DFT results

We ran DFT (PBE) on the Al3B2P5 (1 0 0) surface (Imm2, no. 44) (slab thickness = 7.2 Å) and found that its electron affinity (EA) is 4.54 eV.
When a neutral Se monovacancy (V_Se) (site 2 of 2) in In3GaSe2S2 (P3m1, no. 156) (biaxially strained by +1.5% in the (0001) plane, supercell of 32 atoms, pure-element chemical potentials) is calculated with MACE-MPA-0 (machine-learned potential) (remark: doubtful: it includes the strain energy of another functional's geometry), the formation energy is 1.79 eV.